{"compound": "hexagonal BaAl₂O₄", "space_group": "P6₃", "method": "r²SCAN", "Ba-projected ⟨ωph⟩ [cm⁻¹]": 93, "Al-projected ⟨ωph⟩ [cm⁻¹]": 493, "O-projected ⟨ωph⟩ [cm⁻¹]": 455}
{"compound": "Pr₂O₂S", "space_group": "P-3m1", "method": "r²SCAN", "Pr-projected ⟨ωph⟩ [cm⁻¹]": 142, "O-projected ⟨ωph⟩ [cm⁻¹]": 381, "S-projected ⟨ωph⟩ [cm⁻¹]": 225}